Calculated properties

With HSE06 hybrid DFT, we obtain for interstitial C near the interface of nitrided SiO2 on 4H-SiC(11-20) (0.9 Å into 4H-SiC from interface 2, bonded to 1 C + 2 Si at charge +2 and to 4 Si at charge -2) (remark: one site in one model; a metastable level; the defect moves or rebonds away from this site; not converged with the cell's size; this method missed its lab check; includes rebonding) an E_opt(0 → -1) above E_V of 4H-SiC of 3.61 eV, a reorganization energy in the final charge state, q = 0 → -1 of 1.10 eV, an E_opt(-1 → 0) above E_V of 4H-SiC of 0.68 eV, a reorganization energy in the final charge state, q = -1 → 0 of 1.84 eV and a mass-weighted structural difference between the equilibrium geometries in charge states 0 and -1 of 7.9 amu^½ Å.